{"formula": "W(110) (clean surface)", "case": "reaction HfCl4 → HfCl3* + Cl* at a full inhibitor layer of imidazole (bound by imidazole → C3H3N2* + ½ H2; 6.1 per nm²), less one molecule per cell,, 1.48 nm² supercell", "xc": "r2SCAN+rVV10", "remark": "an unconfirmed saddle; the inhibitors move aside, over an unknown barrier", "Bader charge of the reacting W atom at the transition state [e]": 0.13, "Bader charge of the reacting Hf atom at the transition state [e]": 2.30, "Bader charge of the reacting Cl atom at the transition state [e]": -0.68}